Calculated properties

When Cl on C's site next to Ga on Si's site in 4H-SiC (P63mc) (4H polytype, charge +1, spin 1/2, on the hexagonal site of C and the hexagonal site of Si, about Cs symmetry, nucleus: C with 4 Si at 1.83 to 1.91 Å, 1.83 Å from the atom with the most spin) is calculated with r²SCAN on HSE06 geometries, the spin density integrated over the atom's Voronoi cell is 0.027 electrons.